With DFT (PBEsol), we obtain for the (110) surface of FePdAl2 (space group P4/mmm) (6.2 Å film) a surface energy γ of 2.1 J/m2.
Calculations on a (10-10)-oriented surface of CeNiZn (space group P-62m, No. 189) (t_film = 5.9 Å) with MACE-MPA-0 (machine-learned potential) yield a surface energy γ of 1.3 J/m2.